Task: estimate the HISS result for an interstitial O2 molecule in amorphous In-Ga-Zn oxide (In:Ga:Zn = 1:4:1) (remark: a learned potential made the glass; not checked against measurements, and a related check on crystals missed).
Answer: σ[ε(0/-2)] across void-adjacent sites 0.28 eV, σ[ε(0/-1)] across void-adjacent sites 0.39 eV and σ[ε(-1/-2)] across void-adjacent sites 0.35 eV

Q: What does LAK ΔSCF on r2SCAN geometries give for an O atom (neighbours Zn at 1.99 Å (which has 4 O), Zn at 2.04 Å (4 O), Zn at 2.06 Å (4 O), In at 2.21 Å (5 O); 3.72 Å from the defect) at interstitial H (charge -1; as H on metal; nearest metals Zn at 1.7 Å, Zn at 1.7 Å, Zn at 2.5 Å, Zn at 2.7 Å and In at 3.0 Å) in amorphous In-Ga-Zn oxide (In:Ga:Zn = 2:1:3) (remark: not checked against measurements; a learned potential made the glass; usually not the lowest form at this charge; includes a lasting rearrangement of the glass; without the cell's charged background, about 0.2 eV higher per unit of positive charge)?
A: The ΔBE(O 1s) relative to the O mean in the defect-free film is 0.38 eV.